Calculated properties

Crystal & Symmetry & Functional & Result \\
\hline
triclinic C₉H₇N₃ & P1̄ & r2SCAN+rVV10 & electron effective mass mn* (density of states) 2.3 m_e; effective density of states in the conduction band at 300 K 8.9e+19 cm^-3; energy separation to the next conduction band 0.35 eV; hole effective mass mh* 6.6 m_e; effective hole mass for density of states calculations 5.2 m_e; effective density of states at the valence band edge at 300 K 3e+20 cm^-3 \\
PtP4F12 & I-43m & r2SCAN + SOC & VB spin splitting 2 meV; conduction band spin-splitting energy 0.00 meV \\